DFT results

K2MgNa2P4Zn3 [Fmm2], uniaxial strain ∥ [100]: +2% / HSE / theoretical direct band gap: 1.590 eV / E_strained − E_unstrained: 2.044 meV per atom / tension-positive uniaxial stress: 1.463 GPa
ringwoodite (Mg2O4Si), (001) in-plane biaxial strain of -2.4% / PBE0-1/3 / theoretical direct band gap: 8.940 eV; vs measured: unstrained Mg2O4Si (forsterite, Pnma): band gap 8.4 eV (single crystal)
In2N4ScY [Pm], keeping the YIn2GaN4 lattice / HSE / theoretical direct band gap: 2.300 eV
Al3AsSb2 [P63mc] / HSE / theoretical direct band gap: 0.988 eV / mh* (harmonic average over directions): 0.252 m₀